{"formula": "LuFeAl2", "sg": "#63", "xc": "r2SCAN", "largest atomic moment [μB]": 2.29, "magnetisation [T]": 0.35, "size of the spin polarisation at Fermi level [%]": 41, "lead of parallel spins over the best other order [meV per magnetic atom]": 10}
{"formula": "Mo3CrC3", "sg": "#38", "xc": "r2SCAN", "largest atomic moment [μB]": 2.12, "magnetisation [T]": 0.01, "size of the spin polarisation at Fermi level [%]": 6}
{"formula": "SrMgFe2", "sg": "#139", "xc": "r2SCAN", "remark": "the magnetic order is undecided", "largest atomic moment [μB]": 2.85, "magnetisation [T]": 0.64, "size of the spin polarisation at Fermi level [%]": 30, "lead of parallel spins over the best other order [meV per magnetic atom]": 0.0}
{"formula": "CoGa2Se3", "sg": "#12", "xc": "r2SCAN+rVV10", "largest atomic moment [μB]": 1.39, "magnetisation [T]": 0.00, "size of the spin polarisation at Fermi level [%]": 0.00, "lead of parallel spins over the best other order [meV per magnetic atom]": -101}
{"formula": "Rb2CoO3", "sg": "#64", "xc": "HSE06", "largest atomic moment [μB]": 2.96, "magnetisation [T]": 0.00, "lead of parallel spins over the best other order [meV per magnetic atom]": -200}
{"formula": "Mn2Ni3Ga", "sg": "#12", "xc": "OFR2", "largest atomic moment [μB]": 3.19, "magnetisation [T]": 0.00, "size of the spin polarisation at Fermi level [%]": 0.00, "lead of parallel spins over the best other order [meV per magnetic atom]": -64}
{"formula": "BaFeTaO5", "sg": "R-3m", "xc": "r2SCAN+U", "largest atomic moment [μB]": 4.06, "magnetisation [T]": 0.00, "lead of parallel spins over the best other order [meV per magnetic atom]": -31.8}
{"formula": "Co2HfSnO6", "sg": "#143", "xc": "r2SCAN+U+rVV10", "largest atomic moment [μB]": 2.57, "magnetisation [T]": 0.00, "lead of parallel spins over the best other order [meV per magnetic atom]": -16}
{"formula": "MoFe3Al6Si2", "sg": "#129", "xc": "PBEsol", "remark": "the magnetic order is undecided", "largest atomic moment [μB]": 0.19, "magnetisation [T]": 0.01, "size of the spin polarisation at Fermi level [%]": 64, "lead of parallel spins over the best other order [meV per magnetic atom]": 0.0}
{"formula": "FeGa2Ru3O12", "sg": "#35", "xc": "HSE06", "largest atomic moment [μB]": 1.88, "magnetisation [T]": 0.00}
{"formula": "NiAs-type nickel(II) telluride", "sg": "#194", "xc": "r2SCAN", "remark": "the magnetic order is undecided", "largest atomic moment [μB]": 0.46, "magnetisation [T]": 0.00, "size of the spin polarisation at Fermi level [%]": 0.00, "lead of parallel spins over the best other order [meV per magnetic atom]": -2}
{"formula": "FeScSe3", "sg": "Ibam", "xc": "r2SCAN+rVV10", "largest atomic moment [μB]": 3.24, "magnetisation [T]": 0.00}